First-principles data

r2SCAN+rVV10 run on a-HfO2 with a surface OH coverage of 6.7 per nm², reaction O-H* + HfCp(NMe2)3 → O-Hf(C5H5)(NMe2)2* + HNMe2 (HfCp(NMe2)3 = (cyclopentadienyl)tris(dimethylamido)hafnium) at a full inhibitor layer of pyrrole (bound by pyrrole + OH* → C4H4N* + H2O; 3.3 per nm²), less one molecule per cell,, cell footprint 1.19 nm² (remark: an unconfirmed saddle; one patch of a glass that a learned potential made) finished: TS bond length of the reacting H–N pair = 1.33 Å, TS bond length of the reacting Hf–O pair = 2.22 Å, TS bond length of the reacting O–H pair = 1.16 Å, TS bond length of the reacting Hf–N pair = 2.43 Å